First-principles data

According to DFT (PBEsol), In3Ga2AlGeSb5 (C2) (close pair) has an energy of the pair relative to the two isolated defects of 0.070 eV.
According to DFT (PBEsol), the (010) face of TiW₂NbO₈ (Imm2) (3.4 Å film) has a surface formation energy of 1.23 J/m2.
According to DFT (LDA), the (001) face of TaV₂Si₆ (C222) (6.4 Å film) (remark: doubtful: it includes the strain energy of another functional's geometry) has a surface formation energy of 2.62 J/m2.
According to hybrid DFT (HSE06), Ta₂Mn₃Ni (P6₃/mmc) has an atomic volume of 12.7 A^3/atom.